{"compound": "CoFeY₂", "space_group": "Amm2, no. 38", "method": "r²SCAN", "average QTAIM charge of Y [e]": 1.43, "average QTAIM charge of Fe [e]": -1.27, "average QTAIM charge of Co [e]": -1.59}
{"compound": "CaGa₄Ir₄La", "space_group": "P4/mmm, no. 123", "method": "r²SCAN", "real part of the dielectric constant at a wavelength of 633 nm": 0.14, "ε″(633 nm)": 18}